DFT results

With r²SCAN+rVV10, we obtain for SF6 on θ-TaN(0001) carrying a complete NH overlayer in the lattice sites of the next N layer (coverage 1.12 per nm², reacted: split into SF4 (on Ta) and 2 × F (on Ta), 2 S-F bonds opened) (remark: not checked against measurements; an idealized termination; other products may be lower) an energy of reactive adsorption from the gas phase, negative for exothermic adsorption of -3.26 eV.

With r²SCAN+rVV10, we obtain for NH2 adsorbed on β-Si3N4(0001) with 6.0 Si-H and 6.0 NH per nm² (coverage 0.67 per nm², reacted: its N on 1 Si, H came loose from the slab, and in the surface 1 Si-H bond opened) (remark: not checked against measurements; other products may be lower) an energy of reactive adsorption from the gas phase, negative for exothermic adsorption of -0.94 eV.

Calculations on GaMe3 adsorbed on bare diamond(100), with symmetric dimers (2×1) (coverage 0.99 per nm², reacted: split into GaCH3 (on C) and 2 × CH3 (on C), 2 Ga-C bonds opened) with rev-vdW-DF2//r²SCAN+rVV10 (remark: the same calculation in r2SCAN+rVV10 missed its lab check; other products may be lower) yield an energy of reactive adsorption from the gas phase, negative for exothermic adsorption of -5.00 eV.

Calculations on HBr on the pristine SrO-terminated (001) surface of tetragonal SrTiO3 (coverage 0.83 per nm², reacted: split into Br (on Sr) and H (on O), 1 Br-H bond opened) with rev-vdW-DF2//r²SCAN+rVV10 (remark: not checked against measurements; the real surface's reconstruction is left out; other products may be lower) yield an energy of reactive adsorption from the gas phase, negative for exothermic adsorption of -2.61 eV.

Calculations on O3 adsorbed on a bare InAs(110) slab (coverage 0.64 per nm², reacted: split into O2 (on As and In) and O (on As and In), 1 O-O bond opened) with r²SCAN+rVV10 (remark: this method missed its lab check; other products may be lower) yield an energy of reactive adsorption from the gas phase, negative for exothermic adsorption of -4.59 eV.

Calculations on adsorbed Cl2 on a bare monoclinic HfO2 (001) surface (coverage 0.95 per nm², reacted: split into Cl (on Hf) and Cl (on O), 1 Cl-Cl bond opened) with r²SCAN+rVV10 (remark: not checked against measurements; the surface is metastable, as it has a lower form; other products may be lower) yield an energy of reactive adsorption from the gas phase, negative for exothermic adsorption of -2.40 eV.

With rev-vdW-DF2//r²SCAN+rVV10, we obtain for EtSH adsorbed on bare Si(111), with adatoms and rest atoms (2×2) (coverage 0.65 per nm², reacted: split into C2H5S (on Si) and H (on Si), 1 S-H bond opened) (remark: the same calculation in r2SCAN+rVV10 missed its lab check; other products may be lower) an energy of reactive adsorption from the gas phase, negative for exothermic adsorption of -2.26 eV.

Calculations on InMe3 adsorbed on Pt(111), with a quarter layer of O in fcc hollows (2×2) (coverage 0.94 per nm², reacted: split into InCH3 (on O and Pt), CH3 (on Pt) and CH3 (on O), 2 In-C bonds opened) with rev-vdW-DF2 (remark: not checked against measurements; other products may be lower) yield an energy of reactive adsorption from the gas phase, negative for exothermic adsorption of -3.87 eV.

With rev-vdW-DF2//r²SCAN+rVV10, we obtain for AsH3 adsorbed on bare Si0.5Ge0.5(100), with buckled dimers (p(2×2)) (coverage 0.82 per nm², reacted: split into AsH2 (on Si) and H (on Si), 1 As-H bond opened) (remark: the same calculation in r2SCAN+rVV10 missed its lab check; one random arrangement of the alloy; other products may be lower) an energy of reactive adsorption from the gas phase, negative for exothermic adsorption of -1.66 eV.

Calculations on OH adsorbed on GaAs(110), with one OH on each top Ga and one H on each top As (coverage 0.74 per nm², reacted: OH2 (with H from the surface, unbound)) with r²SCAN+rVV10 (remark: not checked against measurements; the surface is metastable, as it has a lower form; other products may be lower) yield an energy of reactive adsorption from the gas phase, negative for exothermic adsorption of -2.74 eV.

Calculations on adsorbed SiBr4 on a bare monoclinic ZrO2 (-111) surface (coverage 0.75 per nm², reacted: split into SiBr3 (on O and Zr) and Br (on Zr), 1 Br-Si bond opened) with r²SCAN+rVV10 (remark: not checked against measurements; other products may be lower) yield an energy of reactive adsorption from the gas phase, negative for exothermic adsorption of -3.14 eV.

Calculations on MoF6 on the unpassivated (111) face of bixbyite-phase In2O3 (coverage 0.56 per nm², reacted: split into MoOF5 (with O from the surface, on In) and F (on In), 1 Mo-F bond opened) with RPBE-D3//r²SCAN+rVV10 (remark: not checked against measurements; other products may be lower) yield an energy of reactive adsorption from the gas phase, negative for exothermic adsorption of -3.09 eV.

With rev-vdW-DF2, we obtain for SiH2(NEt2)2 adsorbed on W(110), with half a layer of O in threefold hollows (2×1) (coverage 0.59 per nm², reacted: split into SiC8H21N2 (on W) and H (on W), 1 Si-H bond opened) (remark: not checked against measurements; other products may be lower) an energy of reactive adsorption from the gas phase, negative for exothermic adsorption of -1.93 eV.

Calculations on NF3 at the clean hexagonal La2O3(0001) surface (coverage 0.83 per nm², reacted: split into NO (with O from the surface, on La and O) and 3 × F (on La), 3 F-N bonds opened) with rev-vdW-DF2//r²SCAN+rVV10 (remark: not checked against measurements; other products may be lower) yield an energy of reactive adsorption from the gas phase, negative for exothermic adsorption of -6.30 eV.

Calculations on adsorption of ZrCl4 on fluorinated wurtzite ZnO(0001) carrying 5.6 bridging F per square nanometre (coverage 0.92 per nm², reacted: split into ZrFCl3 (with F from the surface, on F and Zn) and Cl (on Zn), 1 Zr-Cl bond opened) with HSE06-D3//r²SCAN+rVV10 (remark: not checked against measurements; the slab has an unscreened polarization field; other products may be lower) yield an energy of reactive adsorption from the gas phase, negative for exothermic adsorption of -3.19 eV.

Calculations on CF2 on AlN(10-10) with every top Al capped by one OH and every top N capped by one H (coverage 1.08 per nm², reacted: CHOF2 (with OH from the surface, on Al)) with RPBE-D3//r²SCAN+rVV10 (remark: not checked against measurements; the surface is metastable, as it has a lower form; other products may be lower) yield an energy of reactive adsorption from the gas phase, negative for exothermic adsorption of -1.17 eV.